Calculated properties

We ran r²SCAN+rVV10 with HSE06 band edges on As on Te's site in rhombohedral Bi2Te3 (R-3m) (on the 6c site with 3 Bi + 2 Te neighbours at a mean 3.36 Å, with the pure elements as reservoirs) (remark: not checked against measurements) and found that its formation energy with Fermi level in mid gap is 0.78 eV and its most stable charge with Fermi level in mid gap is -1 e.
We ran rev-vdW-DF2 with HSE06 band edges on Cr on B's site in h-BN (P63/mmc) (with the pure elements as reservoirs) (remark: not converged with the cell's size; not checked against measurements) and found that its formation energy with Fermi level in mid gap is 5.14 eV and its most stable charge with Fermi level in mid gap is 0.00 e.
We ran r²SCAN with HSE06 band edges on the point defect N_As in zinc blende AlAs (F-43m, no. 216) (chemical potentials referenced to the elemental phases) (remark: not checked against measurements) and found that its formation energy with Fermi level in mid gap is 0.25 eV and its most stable charge with Fermi level in mid gap is 0.00 e.
We ran r²SCAN+rVV10 with HSE06 band edges on the point defect Ru_Al in AlAs4In3 (P-43m, no. 215) (ordered phase of the alloy, optimal growth conditions for incorporation, chemical potentials of -0.63 eV (Ru) and -0.83 eV (Al) relative to their elemental references) (remark: not checked against measurements) and found that its formation energy with Fermi level in mid gap is 2.32 eV.